DFT results

Calculations on Hf3Se4Te2 (C2/m) (-3% biaxial strain in the (100) plane) with HSE06+D3(BJ) yield a theoretical band gap of 0.0 eV.
Calculations on InAl3P2As2 (Pmm2) with HSE06 hybrid DFT yield a theoretical band gap of 2.0 eV.
Calculations on LaTiNiAs2 (lanthanum titanium nickel arsenide) (I-4m2) (on the lattice of SrTiNiAs2) with r2SCAN-L yield a theoretical band gap of 0.0 eV.
With HISS, we obtain for Ti6HfNb2In3 intermetallic (Cmmm) a theoretical band gap of 0.0 eV.
With evGW@r2SCAN, we obtain for AlGaB2N4 (Pm) a theoretical band gap of 5.7 eV.
With DD-RSH-CAM, we obtain for MgCd5S6 (magnesium cadmium sulfide) (Cm) a theoretical band gap of 3.0 eV.
With HSE06 hybrid DFT, we obtain for TiBC (P63/mmc) a theoretical band gap of 0.0 eV.
Calculations on MgPbTi2O6 (Pmm2) with HSE06 hybrid DFT yield a theoretical band gap of 4.1 eV.
With AM05, we obtain for Pd5Ni (P4/mmm) a theoretical band gap of 0.0 eV.
With HSE06 hybrid DFT, we obtain for RbC2N2Br (C2/m) (-2.25% biaxial strain in the (001) plane, other dimensions held) a theoretical band gap of 6.7 eV.
Calculations on inverse perovskite SnCa3O (+2.25% biaxial strain in the (110) plane, other dimensions held) with DFT (PBEsol) yield a theoretical band gap of 0.0 eV.
With DFT (PBEsol), we obtain for Cr4Ru (I4/m) (+2% biaxial strain in the (001) plane) a theoretical band gap of 0.0 eV.
Calculations on MgZnS2 (R3m) (-4.5% biaxial strain in the (0001) plane, other dimensions held) with PBEsol+D3(BJ) yield a theoretical band gap of 2.9 eV.
With HSE06 hybrid DFT, we obtain for ferroelectric orthorhombic ZrO2 (+3.6% shear strain between [001] and [010]) a theoretical band gap of 5.5 eV. Experiment gives unstrained ZrO2 (phase not stated) a band gap of 5.8 eV.
With GAM, we obtain for NaPN2 (I-42d) (on the lattice of CuPN2) a theoretical band gap of 4.6 eV.
With DD-RSH-CAM, we obtain for solid hydrogen peroxide (HO) (P41212) (at 8 GPa) a theoretical band gap of 10.9 eV.